Computed values

- K2TiF6 (P-3m1), +4.5% shear strain between [11-20] and [1-100]: GGA-PBE strain energy 1.611 meV atom⁻¹, shearing stress 0.740 GPa